Calculated properties

When alpha′-Ag3In (Pm-3m) (+5.4% shear strain between [110] and [001]) is calculated with DFT-PBEsol, the density of states within about 0.2 eV of the Fermi level is 0.295 states/eV per atom, the mean Fermi velocity is 12.09 10⁵ m/s and the shear stress is 1.907 GPa.

We ran DFT (LDA) on MgPd2As (Fm-3m) and found that its density of states within about 0.2 eV of the Fermi level is 0.378 states/eV per atom, its mean Fermi velocity is 5.851 10⁵ m/s, its shear modulus (Hill average) is 30.27 GPa, its Young's modulus (Hill average) is 84.71 GPa, its elastic constant C11 is 157.9 GPa and its elastic constant C12 is 130.8 GPa.

When Ti3AlC (Pm-3m) is calculated with DFT (LDA), the density of states within about 0.2 eV of the Fermi level is 0.571 states/eV per atom.

We ran SCAN on A15 Cr3Ge and found that its density of states within about 0.2 eV of the Fermi level is 0.744 states/eV per atom.

When trigonal GaWCN (P3m1) is calculated with DFT-r2SCAN, the density of states within about 0.2 eV of the Fermi level is 0.225 states/eV per atom, the mean Fermi velocity is 4.668 10⁵ m/s, the Drude plasma energy (mean over directions) is 3.383 eV, the Drude plasma energy (in the basal plane) is 3.264 eV, the Drude plasma energy (along c) is 3.611 eV and the resistivity times mean free path, ρλ (mean over directions) is 22.36 10⁻¹⁶ Ω m².

We ran DFT (LDA) on orthorhombic TaV2Si6 (C222) (cell parameters taken from TaNb2Si6) and found that its density of states within about 0.2 eV of the Fermi level is 0.516 states/eV per atom.

We ran BEEF-vdW on trigonal ZrNiCuAl (P-3m1) and found that its density of states within about 0.2 eV of the Fermi level is 0.570 states/eV per atom.

We ran r2SCAN+rVV10 on BaZnGe (P63/mmc) and found that its density of states within about 0.2 eV of the Fermi level is 0.199 states/eV per atom.